At the DFT (PBEsol) level, Fe$_{5}$Co$_{3}$ (Im$\bar{3}$m, no. 229) ((001)-plane biaxial strain: +0.8%) shows a volume per atom of 11.1 Å^3/atom.

At the DFT (PBE) level, ordered Mg$_{0.25}$Zn$_{0.75}$O (P3m1, no. 156) ((0001)-plane biaxial strain: -3%) shows an electron effective mass of 0.21 m_e.